Computed values

r2SCAN meta-GGA gives the ordered Cs0.25Rb0.75Au (10-10) surface in R-3m, rhombohedral (d_slab = 8.3 Å) a CBM depth below vacuum of 2.19 eV.
DFT (PBEsol) gives the Pb3CdSnTe5 (010) surface in Cm, monoclinic (d_slab = 6.7 Å) a CBM depth below vacuum of 4.31 eV.
DFT-LDA gives the strontium hexafluorotitanate (11-20) surface in R-3m, rhombohedral (d_slab = 3.6 Å) a CBM depth below vacuum of 4.39 eV.
r2SCAN meta-GGA predicts that a neutral vacant Te site (Va_Te) (site 2 of 5) in a sheet of BiSb3SeTe5 (20-site supercell) (remark: doubtful) has a CBM depth below vacuum of 4.29 eV.
DFT (PBEsol) gives the KLi2Sb (100) surface in Pmmn, orthorhombic (d_slab = 14.2 Å) a CBM depth below vacuum of 2.77 eV.
mTASK predicts that a nanosheet of YInI6 has a CBM depth below vacuum of 4.09 eV.
HSE06 hybrid DFT predicts that a (100) film of CaAl2Se4 (about 7 Å thick (on the ordered crystal's own axes)) has a CBM depth below vacuum of 2.90 eV.
HLE17 predicts that a sheet of Sn2TeSe6 has a CBM depth below vacuum of 6.23 eV.
r2SCAN meta-GGA gives the Ag2HgGeTe4 (100) surface in I-42m, tetragonal (d_slab = 15.8 Å) a CBM depth below vacuum of 4.93 eV.
HSE06 hybrid DFT predicts that the (001) surface of LiInSi2O6 in C2/c (7.6 Å film) has a CBM depth below vacuum of 3.73 eV.
HSE06 hybrid DFT predicts that the ordered Rb0.5K2.5P (11-20) surface in P3m1, trigonal (d_slab = 14.1 Å) has a CBM depth below vacuum of 1.94 eV.
r2SCAN meta-GGA gives the Zn6Se5Te (10-10) surface in P31m, trigonal (d_slab = 12.1 Å) a CBM depth below vacuum of 3.53 eV.